Simulation summary

PaHCl (R-3m) by r2SCAN+rVV10 -> interband imaginary permittivity ε″ at 3 eV 11, interband imaginary permittivity ε″ at 5 eV 5.3
Sc5IrPt2In2 (P4/mbm) by r2SCAN -> interband imaginary permittivity ε″ at 0.5 eV 74, interband imaginary permittivity ε″ at 0.75 eV 57, interband imaginary permittivity ε″ at 1 eV 35, interband imaginary permittivity ε″ at 1.25 eV 29, interband imaginary permittivity ε″ at 1.5 eV 31, interband imaginary permittivity ε″ at 2 eV 21
Fe6CoNi (R-3m) by r2SCAN -> interband imaginary permittivity ε″ at 3 eV 13, interband imaginary permittivity ε″ at 5 eV 5.6
trigonal Ni2ScLaP2 (P-3m1) by r2SCAN -> interband imaginary permittivity ε″ at 3 eV 12, interband imaginary permittivity ε″ at 5 eV 7.9
tetragonal SnGaPt5 (P4/mmm) by r2SCAN -> interband imaginary permittivity ε″ at 3 eV 15, interband imaginary permittivity ε″ at 5 eV 6.8
C15 Co2Ti by r2SCAN -> interband imaginary permittivity ε″ at 3 eV 24, interband imaginary permittivity ε″ at 5 eV 8.0
tetragonal InBa2O4 (I4/mmm) by r2SCAN -> interband imaginary permittivity ε″ at 3 eV 0.02, interband imaginary permittivity ε″ at 5 eV 0.56
orthorhombic Pd5LaSb2 (Immm) by r2SCAN -> interband imaginary permittivity ε″ at 0.5 eV 79, interband imaginary permittivity ε″ at 0.75 eV 47, interband imaginary permittivity ε″ at 1 eV 36, interband imaginary permittivity ε″ at 1.25 eV 27, interband imaginary permittivity ε″ at 1.5 eV 18, interband imaginary permittivity ε″ at 2 eV 13
Cu2TiGa (Fm-3m) by r2SCAN -> interband imaginary permittivity ε″ at 3 eV 10, interband imaginary permittivity ε″ at 5 eV 9.5
tetragonal In12AgCa3 (P4/mmm) by r2SCAN -> interband imaginary permittivity ε″ at 3 eV 6.1, interband imaginary permittivity ε″ at 5 eV 3.5
orthorhombic Zn3CuY2 (Pmm2) by r2SCAN -> interband imaginary permittivity ε″ at 0.5 eV 76, interband imaginary permittivity ε″ at 0.75 eV 49, interband imaginary permittivity ε″ at 1 eV 26, interband imaginary permittivity ε″ at 1.25 eV 21, interband imaginary permittivity ε″ at 1.5 eV 14, interband imaginary permittivity ε″ at 2 eV 9.0
ScAg2Bi (P4/mmm) by r2SCAN -> interband imaginary permittivity ε″ at 0.5 eV 29, interband imaginary permittivity ε″ at 0.75 eV 26, interband imaginary permittivity ε″ at 1 eV 25, interband imaginary permittivity ε″ at 1.25 eV 26, interband imaginary permittivity ε″ at 1.5 eV 31, interband imaginary permittivity ε″ at 2 eV 20
monoclinic Al4PdIr (C2/m) by r2SCAN -> interband imaginary permittivity ε″ at 3 eV 18, interband imaginary permittivity ε″ at 5 eV 14
tetragonal In2AgMg8 (P4/mmm) by r2SCAN -> interband imaginary permittivity ε″ at 0.5 eV 91, interband imaginary permittivity ε″ at 0.75 eV 68, interband imaginary permittivity ε″ at 1 eV 57, interband imaginary permittivity ε″ at 1.25 eV 48, interband imaginary permittivity ε″ at 1.5 eV 40, interband imaginary permittivity ε″ at 2 eV 17
tetragonal Co3Fe2Mn (P4/mmm) by r2SCAN -> interband imaginary permittivity ε″ at 3 eV 20, interband imaginary permittivity ε″ at 5 eV 5.6
tetragonal AlGa4Ni5 (P4/mmm) by r2SCAN -> interband imaginary permittivity ε″ at 3 eV 8.1, interband imaginary permittivity ε″ at 5 eV 7.2
monoclinic Au6Ag2Mg (C2/m) by r2SCAN -> interband imaginary permittivity ε″ at 3 eV 5.4, interband imaginary permittivity ε″ at 5 eV 4.2
hexagonal NiZr3Y3Te2 (P-62m) by r2SCAN -> interband imaginary permittivity ε″ at 0.5 eV 35, interband imaginary permittivity ε″ at 0.75 eV 29, interband imaginary permittivity ε″ at 1 eV 32, interband imaginary permittivity ε″ at 1.25 eV 23, interband imaginary permittivity ε″ at 1.5 eV 16, interband imaginary permittivity ε″ at 2 eV 17
tetragonal PtIrBa2Ge (P4/nmm) by r2SCAN -> interband imaginary permittivity ε″ at 3 eV 14, interband imaginary permittivity ε″ at 5 eV 6.1
tetragonal CuMgCaGe2 (I-4m2) by r2SCAN -> interband imaginary permittivity ε″ at 0.5 eV 8.8, interband imaginary permittivity ε″ at 0.75 eV 6.8, interband imaginary permittivity ε″ at 1 eV 6.4, interband imaginary permittivity ε″ at 1.25 eV 11, interband imaginary permittivity ε″ at 1.5 eV 12, interband imaginary permittivity ε″ at 2 eV 17
monoclinic InPdTe4 (C2/m) by r2SCAN+rVV10 -> interband imaginary permittivity ε″ at 0.5 eV 58, interband imaginary permittivity ε″ at 0.75 eV 56, interband imaginary permittivity ε″ at 1 eV 51, interband imaginary permittivity ε″ at 1.25 eV 40, interband imaginary permittivity ε″ at 1.5 eV 34, interband imaginary permittivity ε″ at 2 eV 18
monoclinic Zn5Ni6Nb (P2/m) by r2SCAN -> interband imaginary permittivity ε″ at 3 eV 15, interband imaginary permittivity ε″ at 5 eV 8.3
tetragonal SnPt6Hf (P4/mmm) by r2SCAN -> interband imaginary permittivity ε″ at 0.5 eV 11, interband imaginary permittivity ε″ at 0.75 eV 19, interband imaginary permittivity ε″ at 1 eV 21, interband imaginary permittivity ε″ at 1.25 eV 30, interband imaginary permittivity ε″ at 1.5 eV 39, interband imaginary permittivity ε″ at 2 eV 30
orthorhombic RhVTa2 (Ama2) by r2SCAN -> interband imaginary permittivity ε″ at 0.5 eV 99, interband imaginary permittivity ε″ at 0.75 eV 74, interband imaginary permittivity ε″ at 1 eV 53, interband imaginary permittivity ε″ at 1.25 eV 49, interband imaginary permittivity ε″ at 1.5 eV 50, interband imaginary permittivity ε″ at 2 eV 42
hexagonal In3PdY3Si2 (P-62m) by r2SCAN -> interband imaginary permittivity ε″ at 3 eV 17, interband imaginary permittivity ε″ at 5 eV 7.1
FeIr (I41/amd) by r2SCAN -> interband imaginary permittivity ε″ at 3 eV 22, interband imaginary permittivity ε″ at 5 eV 7.9
hexagonal BeHfSi (P63/mmc) by r2SCAN -> interband imaginary permittivity ε″ at 3 eV 15, interband imaginary permittivity ε″ at 5 eV 14
orthorhombic Al2PdCa (Cmcm) by r2SCAN -> interband imaginary permittivity ε″ at 0.5 eV 47, interband imaginary permittivity ε″ at 0.75 eV 42, interband imaginary permittivity ε″ at 1 eV 29, interband imaginary permittivity ε″ at 1.25 eV 18, interband imaginary permittivity ε″ at 1.5 eV 12, interband imaginary permittivity ε″ at 2 eV 12
orthorhombic Sn3GaY4 (Pmm2) by r2SCAN -> interband imaginary permittivity ε″ at 0.5 eV 26, interband imaginary permittivity ε″ at 0.75 eV 26, interband imaginary permittivity ε″ at 1 eV 18, interband imaginary permittivity ε″ at 1.25 eV 13, interband imaginary permittivity ε″ at 1.5 eV 13, interband imaginary permittivity ε″ at 2 eV 14
monoclinic Ir7Sc3Si4 (C2/m) by r2SCAN -> interband imaginary permittivity ε″ at 3 eV 16, interband imaginary permittivity ε″ at 5 eV 9.0
Mg2Rh3Sb (Cmmm) by r2SCAN -> interband imaginary permittivity ε″ at 0.5 eV 33, interband imaginary permittivity ε″ at 0.75 eV 28, interband imaginary permittivity ε″ at 1 eV 30, interband imaginary permittivity ε″ at 1.25 eV 25, interband imaginary permittivity ε″ at 1.5 eV 19, interband imaginary permittivity ε″ at 2 eV 16
rhombohedral ZnAu2Mg4 (R-3m) by r2SCAN -> interband imaginary permittivity ε″ at 3 eV 4.6, interband imaginary permittivity ε″ at 5 eV 3.3